| Formula | Case | Method | Remark | Ga 1s binding energy shift in the initial-state approximation, relative to the Ga mean in the pristine film [eV] | Initial-state Ga 1s core-level binding energy shift relative to the same atom in the defect-free structure [eV] |
|---|---|---|---|---|---|
| amorphous InGaZnO4 (a-InGaZnO4) | Ga atom (bonded to 4 O; 3.47 Å from the defect) at an O vacancy (charge +2; the missing O was bonded to 1 In and 3 Zn; nearest metals Zn at 2.0 Å, Zn at 2.1 Å, In at 2.3 Å, Zn at 2.6 Å and In at 3.2 Å) | DFT-r2SCAN | not checked against measurements; a learned potential made the glass; without the cell's charged background, about 0.2 eV higher per unit of positive charge; with the core hole its sign may differ | -0.02 | -0.01 |